Simulation summary

Mg₆SeS₅ (C2/m) by Boltzmann equation in the hybrid HSE06 => ratio of the best direction's lattice thermal conductivity to the worst's at 300 K by the Boltzmann equation in HSE06 1.16, lattice thermal conductivity in its worst direction at 300 K by the Boltzmann equation in HSE06 5.46 W/(m K), mean width of the phonons, as a share of their frequency, at 300 K by the Boltzmann equation in HSE06 1.97 %, mean lattice thermal conductivity in HSE06 at 300 K 5.8 W/(m K)
Mn₂GeO₄ (Pbam) by Boltzmann equation in the hybrid HSE06 (remark: without scattering by spins) => ratio of the best direction's lattice thermal conductivity to the worst's at 300 K by the Boltzmann equation in HSE06 2.03, lattice thermal conductivity in its worst direction at 300 K by the Boltzmann equation in HSE06 5.51 W/(m K), mean lattice thermal conductivity in HSE06 at 300 K 7.84 W/(m K)
CoAl₅B₆O₁₈ (P2₁/c) by Boltzmann equation in the hybrid HSE06 => ratio of the best direction's lattice thermal conductivity to the worst's at 300 K by the Boltzmann equation in HSE06 1.36, lattice thermal conductivity in its worst direction at 300 K by the Boltzmann equation in HSE06 25.47 W/(m K), mean width of the phonons, as a share of their frequency, at 300 K by the Boltzmann equation in HSE06 0.55 %
CrFeO₃ (R3̄) by Boltzmann equation in the hybrid HSE06 (remark: without scattering by spins) => ratio of the best direction's lattice thermal conductivity to the worst's at 300 K by the Boltzmann equation in HSE06 1.00, lattice thermal conductivity in its worst direction at 300 K by the Boltzmann equation in HSE06 15.36 W/(m K), mean lattice thermal conductivity in HSE06 at 300 K 15.4 W/(m K)